First-principles data

[rVV10] trigonal hafnium zirconium titanium sulfide (HfZrTi2S8) (space group P3m1, trigonal): calculated E_g^dir = 0.364 eV